Calculated properties

Compound, Space group, Case, Method, Calculated bandgap energy [eV]
(11-20) rhombohedral Sn2HfMg surface, R-3m, 8.3 Å thick layer, HSE12, 0.00
AlGa4N2P3, -, "(11-20)-cut slab, ~7 Å thick, indexed on the ordered crystal's axes, outermost P replaced by Sb", hybrid DFT (HSE06), 1.92
CsReF6, R-3, -, DFT-PBEsol, 0.00
cubic Sn2NiLa6, Fm-3m, -, DFT (r2SCAN), 0.00
RhCoPt2, R-3m, "(11-20) surface, 9.4 Å film", DFT (LDA), 0.00
(001) monoclinic InCuSrSe3 surface, P21/m, 17.0 Å thick layer, hybrid DFT (HSE06), 1.00
Al2CO, I-42d, "(110) surface, 7.8 Å film", hybrid DFT (HSE06), 1.98
tetragonal CuNiZr4, P4/mcc, -, hybrid DFT (HSE06), 0.00
(010) monoclinic ordered Rb0.5K0.5N2 surface, C2/m, 6.7 Å thick layer, hybrid DFT (HSE06), 0.00
rhombohedral BiSnSe3, R-3, -, r2SCAN0, 1.33
BaRhCu2, R3m, "(11-20) surface, 6.4 Å film", r2SCAN+SOC, 0.00
half-Heusler IrHfAs, -, -, MN12-L, 0.00
(110) cubic AuSr2Sb surface, Fm-3m, 13.7 Å thick layer, hybrid DFT (HSE06), 0.54
CaMg5Se6, C2/m, "(010) surface, 11.7 Å film", DFT-PBEsol, 0.99
(110) orthorhombic TiSiC2 surface, Pmc21, 11.4 Å thick layer, WC, 0.75
(11-20) hexagonal NiBaO3 surface, P63mc, 8.4 Å thick layer, hybrid DFT (HSE06), 2.53